Calculated properties

At the HSE06 ΔSCF on r²SCAN+rVV10 geometries level, a surface Al atom (bonded to F and 3 N; 1.7 Å below the adsorbate-free surface's top heavy atom; one of 3 alike) beside intact adsorbed SiMe3Cl on AlN(0001) surface with three F atoms per four surface Al atoms (adsorbed at an areal density of 1.00/nm²) (remark: its lab check passed, but had no case like this; the slab has an unscreened polarization field; the slab's own field lowers the top's lines by roughly 0.55 eV against the substrate's; at best metastable, as a reacted form is lower; a bond of the surface opens) shows a XPS chemical shift of Al 2p3/2 from the substrate component of -0.32 eV. According to PBEsol ΔSCF on r²SCAN+rVV10 geometries, an Al atom (in C2H6Al; bonded to 2 C, and to 2 O of the surface) of the adsorbed product of the step O-H* + AlMe3 → O-AlMe2* + CH4 on hydroxylated α-Al2O3(0001) surface with 15.3 bridging OH groups per nm² (adsorbed at an areal density of 0.73/nm²) (remark: its lab check passed, but had no case like this; the product may have lower forms) has a XPS chemical shift of Al 2p3/2 from the substrate component of -0.11 eV. At the HSE06 ΔSCF on r²SCAN+rVV10 geometries level, an Al atom (in C4H10AlO; bonded to O and C, and to 2 O of the surface) of the adsorbed product of the step O-H* + AlMe2(OiPr) → O-AlMe(OiPr)* + CH4 on amorphous SiO2 with 4.1 OH per nm² (coverage 0.69 per nm²) (remark: not checked against measurements; one small patch, and a learned potential made the glass; the surface is metastable, as it has a lower form; the product may have lower forms) shows a ΔBE(Al 2p3/2) vs. Al bonded to O and 2 C in AlMe2(OiPr) gas of 0.17 eV. According to r²SCAN ΔSCF on r²SCAN+rVV10 geometries, an Al atom (in C3H9AlN; bonded to N, and to O and 2 Ir of the surface) of reacted AlH3(NMe3) (split into C3H11AlN (on Ir and O) and H (on Ir)) on Ir(111)-(2×2) with 0.25 ML of O in fcc sites (adsorbed at an areal density of 0.98/nm²) (remark: not checked against measurements; other products may be lower) has a core-level Al 2p3/2 binding-energy shift (relative to Al bonded to 3 H and N in gaseous AlH3(NMe3), after adding the adsorbate-free surface's work function) of 0.31 eV, an initial-state part of the Al 2p3/2 shift (relative to Al bonded to 3 H and N in gaseous AlH3(NMe3), after adding the adsorbate-free surface's work function) of 3.00 eV and a final-state (screening) part of the Al 2p3/2 shift (relative to Al bonded to 3 H and N in gaseous AlH3(NMe3), after adding the adsorbate-free surface's work function) of -2.69 eV.